Simulation summary

Cs2SnCl3Br (I4mm), (100) surface, 11.0 Å film
functional: PBEsol+D3
electron affinity: 2.32 eV

SiGe2N4 (P21/m), (0 1 0)-oriented surface, 7.6 Å film
functional: r2SCAN
electron affinity: 4.77 eV

titanium(II) chloride (R3m), two-dimensional structure, 2 layers
functional: rVV10
electron affinity: 3.65 eV

sodium zinc arsenate (I-4), (1 0 0)-oriented surface, 5.1 Å film
functional: LDA
electron affinity: 3.09 eV

rubidium hexafluorobismuthate (R-3), (11-20)-oriented surface, 15.7 Å film
functional: TM
electron affinity: 6.33 eV

Ca4GeS5, (100) film, about 9 Å thick (on the ordered crystal's own axes), with Pb for the outermost Ca
functional: PBEsol
electron affinity: 2.75 eV

Na2TlAs (P21/m), (010) surface, 9.1 Å film
functional: r2SCAN
electron affinity: 2.87 eV

potassium strontium cadmium oxide K2SrCd2O4 (C2/m), (0 1 0)-oriented surface, 5.6 Å film
functional: HSE06
electron affinity: 1.92 eV

actinium lanthanum sulfide AcLaS4 (Cm), (0 1 0)-oriented surface, 12.9 Å film
functional: r2SCAN
electron affinity: 2.68 eV

H2Cd2O3 (P-3m1), two-dimensional structure, 1 layer
functional: rVV10
electron affinity: 3.21 eV

barium palladium oxide BaPdO3 (P63mc), (10-10)-oriented surface, 4.9 Å film
functional: r2SCAN
electron affinity: 2.07 eV

MoTlOI4 (C2), sheet, 1 layer
functional: PBEsol+SOC
remark: not the ground state
electron affinity: 5.35 eV

Al2Si2P3Br3 (P31m), two-dimensional structure, 4 layers
functional: r2SCAN+D3(BJ)
remark: doubtful
electron affinity: 4.34 eV

Sr3SSe2 (P-3m1), (11-20)-oriented surface, 8.7 Å film
functional: HISS
electron affinity: 1.85 eV

Mg3Hf2TiN6 (C2/m), (100) surface, 13.2 Å film
functional: PBEsol
electron affinity: 3.08 eV

hexagonal YH3O3, (10-10)-oriented surface, 10.8 Å film
functional: r2SCAN
electron affinity: 1.54 eV